With HSE06 on r²SCAN geometries, we obtain for the O atom (of those within 4 Å) whose 1s level changes most at an O vacancy holding two H (charge 0) in amorphous InGaZnO4 generated with a cooling rate of 3 K/ps (remark: such values missed their lab check; a learned potential made the glass; some sites include a lasting rearrangement of the glass) a mean absolute ¹⁷O NQCC (C_Q) of 8 oxygen sites of 4.67 MHz, a minimum absolute nuclear quadrupole coupling constant C_Q of oxygen-17 among 8 sites of 2.33 MHz, a maximum magnitude of the ¹⁷O quadrupolar coupling constant C_Q over 8 sites of 6.44 MHz and a 1σ width of the distribution of oxygen-17 quadrupolar coupling (C_Q) magnitudes over 8 sites of 1.61 MHz. With DFT-r2SCAN, we obtain for the O atom (of those within 4 Å) whose 1s level changes most at an O vacancy holding one H (charge +1) in amorphous oxide with a metal composition of In:Ga:Zn = 1:2:1 (remark: such values missed their lab check; a learned potential made the glass; some sites include a lasting rearrangement of the glass) a mean absolute value of C_Q(O-17) over the 3 sites bonded to 1 In, 1 Ga plus 1 Zn of 5.83 MHz.